DFT (LDA) run on (100)-oriented Mg3Si2 surface (No. 96), 7.8 Å slab finished: WF = 4.00 eV
DFT-HSE06 run on (11-20)-oriented ordered InAs0.2Sb0.8 surface (No. 166), 4.2 Å slab finished: WF = 4.58 eV
DFT-HSE06 run on (10-10)-oriented CuAu2Sr surface (No. 166), 10.2 Å slab finished: WF = 3.47 eV
DFT-PBEsol run on La2Sc2Sb2P (I4/mmm), (100) surface, 12.0 Å film finished: WF = 3.33 eV